When Mo3 Nb4 Ni2 (space group P-3m1) (-1.5% uniaxial strain parallel to [1-100]) is calculated with HISS, the atomic volume is 15.4 A^3/atom. When Ag5 Al2 (space group P-1) is calculated with PBEsol, the atomic volume is 16.2 A^3/atom. We ran GLLB-SC on C9H8BrNO (space group P-1) and found that its calculated band gap is 4.50 eV. When Fe3Ir2Ni5 (space group P3m1) (+3% uniaxial strain along [0001]) is calculated with PBEsol, the atomic volume is 11.8 A^3/atom.